borosilicate glass B-O scission by H₂PO₄⁻ (aqueous, cluster model B(OH)₂-OSi(OH)₃), 3 further explicit waters, etchant at 1 mol/L, associative path / PBE0-D3(BJ)/SMD//B3LYP-D4 (remark: this method missed its lab check) / Gibbs free energy barrier at 25 °C (largest rise from the reactants or any preceding minimum) 45.9 kJ mol⁻¹ / log10(k_Eyring/s⁻¹) per bond at 25 °C with 1 mol/L etchant 4.7
the aqueous cleavage of the B-O bond of B(OH)2-OSi(OH)3 (a cluster model of borosilicate glass) by water (helped by acetic acid), 3 further explicit waters, etchant at 1 mol/L, associative path / ωB97M-V/C-PCM//B3LYP-D4 (remark: this method missed its lab check) / Gibbs free energy barrier at 25 °C (largest rise from the reactants or any preceding minimum) 49.6 kJ mol⁻¹ / log10(k_Eyring/s⁻¹) per bond at 25 °C with 1 mol/L etchant 4.1
monoclinic (P21/c) ZrO2 with Si on 6.25% of the cation sites and Sn on 6.25% of the cation sites, stress-free, one quasi-random Zr28Si2Sn2O64 cell / DFT-LDA (remark: a more distorted form of the stress-free monoclinic phase is lower) / mean static relative permittivity at constant strain 19.5 / smallest principal value of εr^S (static) 16.6 / intermediate principal component of the static permittivity tensor (clamped) 19.3 / highest principal component of the static clamped-strain permittivity 22.8
elementary step Ta(NH₂)F₄* → Ta(NH₂)F₃* + F* on the N-terminated (10-11) surface of ε-phase TaN / harmonic transition-state theory on RPBE//rev-vdW-DF2 / log10(kf/s⁻¹) at 200 °C 10.9 / log10(kf/s⁻¹) at 300 °C 11.3 / log10(kf/s⁻¹) at 400 °C 11.5 / 300 °C reverse rate constant per site at unit coverages, log10(k/s⁻¹) 2.1
Ti replacing Ga near the interface of an amorphous Al₂O₃ layer on amorphous InGa₃Zn₂O₈, 2.2 Å into the amorphous InGa3Zn2O8 from interface 1 / HISS (remark: one site in one model; shallow levels aren't counted) / thermodynamically stable charge state for all Fermi levels in the gap of amorphous InGa₃Zn₂O₈ 1 e
GaInO₄Zn in P2/m, (Li_Zn + N_O) complex, Ga and Zn ordered in rows, charge +1, spin 1/2, on the O site with 2 Ga and 2 Zn at a mean 2.03 Å, about C1 symmetry, nucleus: Zn with 4 O at 1.95 to 2.21 Å, 2.34 Å from the atom with the most spin / r2SCAN on HSE06 geometries (remark: this charge is never the stable one) / CQ(⁶⁷Zn) 29.5 MHz / site spin magnetisation (Voronoi-cell integration) 0.041 electrons
α-cristobalite SiO₂(101) surface with 4.9 single silanol groups per nm², band of the umbrella of CH3 bonded to N (3 modes per cell) at the reacting site after the step O-H* + Hf(NEtMe)4 → O-Hf(NEtMe)3* + HNEtMe, 1.6 nm² cell / r2SCAN+rVV10 (remark: such values missed their lab check in r2SCAN+rVV10; the product may have lower forms) / intensity-weighted ⟨ν̃_harm⟩ 1437 cm^-1
an N dangling bond (backed by two Si) near the interface of Si3N4 on the polar faces of GaN, 3.3 Å into the amorphous Si3N4 from interface 1, the Ga face, (0001), of GaN against Si3N4 / HISS (remark: one site in one model; shallow levels aren't counted; the defect moves or rebonds away from this site) / lowest-energy charge state with the Fermi level at the GaN valence band edge 1 e / most stable defect charge when the Fermi energy is at the bottom of the GaN conduction band -1 e
Si, Niᵢ, neutral, 1e20 defects/cm³ / PBEsol (partly with r2SCAN force constants) + T-matrix and Boltzmann transport (remark: the same calculation in r2SCAN missed its lab check; rough, as an atom is too loosely held to be harmonic) / decrease in the lattice contribution to the thermal conductivity at 300 K 52 % / added lattice thermal resistivity Δ(1/κL) at 300 K 8.2 m K/kW
gas-phase reaction MoF6 + Si(NH2)(OSiH3)3 → Mo(NH2)F5 + SiF(OSiH3)3, second reactant: a molecular model of an amino group on oxide; surface modeled: silicon oxynitride / CCSD(T)//ωB97X-D3(BJ) (remark: not checked against measurements) / ΔH_rxn at 298 K -75.0 kJ mol⁻¹
SiH₄* on Si-terminated TiSi₂(021) (C49 phase, cell with a < c < b) / detailed balance with unit sticking on rev-vdW-DF2 (remark: this method missed its lab check on binding energies) / base-10 logarithm of the desorption rate constant in s⁻¹ at 200 °C 13.2 / base-10 logarithm of the desorption rate constant in s⁻¹ at 300 °C 13.4 / base-10 logarithm of the desorption rate constant in s⁻¹ at 400 °C 13.5
fluorinated monoclinic HfO2(-111), with 18.3 F per nm², intact adsorbed HfCl4, coverage 0.76 per nm² / r2SCAN on r2SCAN+rVV10 geometries (remark: the surface is metastable, as it has a lower form; partly dissociated, with a bond stretched by over 18%; a bond of the surface opens) / adsorbate-induced vacuum level shift relative to the adsorbate-free surface 0.31 eV
reaction Al(N(CH3)2)3* + ScCp2Cl* → Al(N(CH3)2)3Cl* + ScCp2* on Al/Sc-terminated Al3Sc(111) / rev-vdW-DF2 (remark: this method missed its lab check) / energy barrier measured from the isolated adsorbed reactants 1.24 eV
a rearranged form of bare β-Ga2O3(010), after replacing 0.7 O per nm² by 2 Br each, 1.37 nm² cell / r2SCAN+rVV10 (remark: a rebuilt layer, which a real surface needn't reach; from a provisional projection) / back-bond strength as mean ICOHP before modification, Ga–O bonds that stay intact at surface Ga bonding to 1 added Br -4.53 eV / ⟨ICOHP⟩ of intact Ga–O backbonds, after modification, surface Ga with 1 added Br -5.40 eV
B at a subsurface interstitial site of Mo(110), 1.8 B atoms/nm², most stable site up to 2.15 Å deep / r2SCAN+rVV10 on rescaled rev-vdW-DF2 geometries (remark: the same calculation in rev-vdW-DF2 missed its lab check on pure metals) / reaction energy ΔE for BH₃(g) → absorbed B + 3/2 H₂(g) (ΔE < 0 exothermic) -0.32 eV / energy relative to adsorbed B 0.67 eV
gas-phase reaction Si(nPr)Cl3 + H2O → SiCl3(OH) + C3H8 / transition-state theory on PBE0-D3(BJ) (remark: not checked against measurements; the barrier from the reactants' complex may be much higher) / log10 of the effective first-order rate constant in s⁻¹ for 100 Pa of coreactant at 200 °C -18.0 / log10 of the effective first-order rate constant in s⁻¹ for 100 Pa of coreactant at 300 °C -14.5 / log10 of the effective first-order rate constant in s⁻¹ for 100 Pa of coreactant at 400 °C -12.0
removal of one iodine atom from an isolated GeOI₂ molecule to leave GeOI / r2SCAN-D4//ωB97X-D3(BJ) (remark: not checked against measurements) / energy required to break the bond at T = 0 K 2.03 eV
As–Sb pair (neutral atoms, isolated), lowest electronic state found, relative to the separate atoms / scalar-relativistic PBE0 (remark: not checked against measurements) / E_int at R = 0.3 Å 10070.1 eV / E_int at R = 0.35 Å 6808.8 eV / E_int at R = 0.4 Å 4814.0 eV / E_int at R = 0.45 Å 3390.5 eV / E_int at R = 0.5 Å 2436.7 eV / E_int at R = 0.6 Å 1366.8 eV
reaction Zr(Cp)* → Zr* + (Cp)* on Si-terminated ZrSi2(021) (axes c < a < b) / optB88-vdW//rev-vdW-DF2 (remark: the same calculation in rev-vdW-DF2 missed its lab check; the saddle has no imaginary mode on a rigid slab; the surface itself rearranges; DFT didn't follow the whole path) / forward activation barrier from the adsorbed reactant 3.05 eV
Ti-substituted HfO₂ (monoclinic, P21/c) with a Ti cation fraction of 3.12%, stress-free, one quasi-random Hf31TiO64 cell / r2SCAN+rVV10 / average QTAIM atomic charge of Ti 2.35 e / average QTAIM atomic charge of Hf 2.72 e / average QTAIM atomic charge of O -1.36 e
a-In–Ga–Zn–O with cation ratio In:Ga:Zn = 1:2:1, In atom (bonded to 5 O at 2.09 to 2.24 Å), defect-free, quenched sample 3 / LAK on r2SCAN geometries (remark: such values missed their lab check, which had only other elements; a learned potential made the glass) / ¹¹⁵In NQCC (C_Q) 215 MHz
slab model of the tetragonal Hf₀.₅Zr₀.₅O₂ (100) surface (P42/nmc, free-standing, 8 cation layers), indexed on a 3.6 × 3.6 × 5.2 Å cell, Hf and Zr in alternate planes, with 5 H2O taken up on each face per 37 Å² cell / r2SCAN on r2SCAN+rVV10 geometries (remark: not checked against measurements) / E_rel w.r.t. monoclinic P21/c bulk and H₂O(g) at 0 K -111.5 meV per cation / energy of the uncleaved crystal above the bulk monoclinic phase (space group P21/c) 113.7 meV per cation
C₂H₄_ad → 2 CH₂_ad on Ru(10-11) / harmonic transition-state theory on optB88-vdW//rev-vdW-DF2 (remark: the same calculation in rev-vdW-DF2 missed its lab check on barriers) / log10(kf/s⁻¹) at 200 °C 5.1 / log10(kf/s⁻¹) at 300 °C 6.6 / log10(kf/s⁻¹) at 400 °C 7.6 / 300 °C reverse rate constant per site at unit coverages, log10(k/s⁻¹) 3.5 / log10 of the reactive sticking probability at 300 °C 0.0
wurtzite AlN with Mg on 16.7% of the cation sites and Ti on 16.7% of the cation sites, stress-free, one quasi-random Al32Mg8Ti8N48 cell, single domain / DFT (r2SCAN) (remark: not checked against measurements) / stiffness coefficient C11 331 GPa / stiffness coefficient C12 137 GPa / stiffness coefficient C13 118 GPa / stiffness coefficient C33 261 GPa / stiffness coefficient C44 103 GPa